Computed values

At the HSE06 hybrid DFT level, a nearest-neighbor H_i–Ga_Mg pair in periclase (MgO) (charge +1, spin 1/2, about C4v symmetry, nucleus: Mg with 6 O at 1.93 to 2.12 Å, 2.97 Å from the atom with the most spin) (remark: this charge is never the stable one; the isotropic part lacks core polarization) shows a ²⁵Mg Fermi contact term a_iso of -8.77 MHz and a b(²⁵Mg) = (A∥ − a)/2 of -0.74 MHz.